At the r2SCAN+U level, spinel Cu2GeO4 (space group I4_1/amd, tetragonal) shows a density of 5.88 g/cm³ and an energy above competing phases of 16 meV/atom. According to hybrid DFT (HSE06), Rb2As3 (space group Fddd, orthorhombic) has a formation energy of -0.45 eV per atom. According to r2SCAN+rVV10, NiCs2Te2 (space group Pbam, orthorhombic) has a net magnetic moment of 0.00 μB per atom. At the DFT (r2SCAN) level, Zr2ScN3 (space group P6_3mc, hexagonal) shows a resistivity at 300 K of 30.5 μΩ cm.